Computed values

formula & symmetry & functional & remark & energy of mixing from YInSe2 and YInS2 in the R3m structure [meV/atom] \\
\hline
Y$_3$In$_3$Se$_5$S & No. 8 & HSE06 hybrid DFT & doubtful: it includes the strain energy of another functional's geometry & -0.770 \\